First-principles data

| Formula | Symmetry | Case | Method | Remark | Result |
|---|---|---|---|---|---|
| single Sc-for-Ni substitution 4.2 Å under the mixed Al–Ni termination of NiAl(110) | - | - | r2SCAN+rVV10 on rescaled rev-vdW-DF2 geometries | the same calculation in rev-vdW-DF2 missed its lab check on pure metals | Sc_Ni defect formation energy (μ_Sc from solid Sc, μ_Ni from ferromagnetic bulk Ni) 2.15 eV |
| anatase TiO2 supercell of 8 formula units with 2 V substituting for Ti and 2 N for O | - | relaxed to zero stress, lowest-energy configuration sampled, SG P21 | r2SCAN+rVV10 | not checked against measurements | effective coordination number of V 4.3; maximum V displacement from the ideal position 0.31 Å; maximum O displacement from the ideal position 0.07 Å; maximum N displacement from the ideal position 0.21 Å |
| hexafluorobutadiene adsorbed on amorphous SiO2 with 4.1 OH per nm² | - | intact molecule, surface coverage 0.69 nm^-2 | ωB97M-V//r2SCAN+rVV10 | the same calculation in r2SCAN+rVV10 missed its lab check; one small patch, and a learned potential made the glass; the surface is metastable, as it has a lower form | E_ad (negative values indicate attraction to the surface) -0.73 eV |
| neutral B atom interacting with a neutral Si atom in vacuum | - | lowest state identified, spin-unrestricted SCF | scalar-relativistic r2SCAN | - | excess of α over β electrons at an interatomic distance of 0.7 Å 1; excess of α over β electrons at an interatomic distance of 0.8 Å 1; excess of α over β electrons at an interatomic distance of 0.9 Å 1; excess of α over β electrons at an interatomic distance of 1 Å 1; excess of α over β electrons at an interatomic distance of 1.1 Å 1; excess of α over β electrons at an interatomic distance of 1.2 Å 1 |
| WC-type TaN | - | vacancy-mediated zinc diffusion on the tantalum sublattice, path: the lowest for long-range travel within one plane | DFT-r2SCAN | not checked against measurements | migration energy barrier 2.89 eV; migration volume (positive if pressure raises the barrier) 3.0 Å^3; rate of change of the diffusion barrier with equibiaxial tensile strain in the (001) plane -182 meV/%; min. dE_m/dε over orientations (uniaxial stress ∥ [100], tensile ε > 0) -99 meV/%; (∂E_m/∂ε)_max over orientations, uniaxial stress along [100], tension positive 5 meV/% |
| the reaction RuO4* → RuO3* + O* on Ru(0001) precovered with 7.9 NH per nm² | - | 1.02 nm² cell | harmonic transition-state theory on RPBE//rev-vdW-DF2 | the layer rearranges into a higher form than its reference, and a lower one may exist; may be too fast, as any rise to the separated fragments isn't counted | log10 of the reactive sticking coefficient at 300 °C, neglecting site blocking by the layer 0.0 |
| Mg-substituted m-phase HfO2 (P21/c) with a Mg cation fraction of 9.38% and a compensating O-vacancy fraction of 4.69% | - | cell and ions relaxed to zero stress, single Hf29Mg3O61 SQS cell | r2SCAN+rVV10 | - | ε_r^S (static, mean) 16.2; smallest principal static relative permittivity, strain-clamped 14.2; intermediate principal static κ at fixed strain 16.8; highest principal static k value at fixed strain 17.5 |
| Si–H bond-breaking reaction of Si(GeH3)(SiH3)2–H, a cluster model for SiGe, with HF2⁻(aq) | - | extra explicit H2O: 3, etchant: 1 mol/L, pathway: direct, no adduct | ωB97M-V/SMD//B3LYP-D4 | this method missed its lab check | ΔG(separated reactants → reactant complex) at 25 °C 31.4 kJ mol⁻¹; ΔG_TS relative to the free reactants at 25 °C (Si–F formed, Si–H broken, H transferred) 77.0 kJ mol⁻¹; ΔG of the product complex vs. separated reactants (25 °C) -36.2 kJ mol⁻¹ |
| Pca2₁ HfO2 with 6.25% Y on cation sites, compensated by vacancies on 1.56% of O sites | - | (001) film, -2% biaxial strain, Hf30Y2O63 SQS cell, single domain, axis 1 = long axis, axis 3 ∥ P (fluorite reference) | r2SCAN+rVV10 | not checked against measurements | effective piezoelectric coefficient d33,f of a clamped film along the film normal -2.00 pm/V |
| TaLiO3 | R3c, No. 161 | LiNbO3 prototype, fully relaxed shear in the (0001)[1-100] slip system | DFT-r2SCAN | on a coarse k-mesh that may miss the band edges | band gap at the r2SCAN maximum stress 4.37 eV |
| gaseous TaO⁺ | - | triplet, cation of: tantalum monoxide | PBE0-D3(BJ)//ωB97X-D3(BJ) | the singlet is spin-contaminated, so the true gap is probably about twice this | electronic energy of the singlet state with respect to the triplet state 0.20 eV |
| ferroelectric Pca21 Hf0.5Zr0.5O2 with the La_Hf–V_O pair at a head-to-tail 90° (011) domain wall | - | a twin that exchanges b and c, by the operation (a,c,b), cations ordered in planes that alternate along a, charge +1, defect at (0, 0, 0) and (0.25, -0.25, -0.25) of the non-polar parent's cell, 3-fold O site, one defect per 75 Å² of wall, wall moving with oxygen staying in its cation tetrahedron | r2SCAN on r2SCAN+rVV10 geometries | not checked against measurements | barrier to domain-wall motion in the defect-free reference, same wall area 0.054 eV |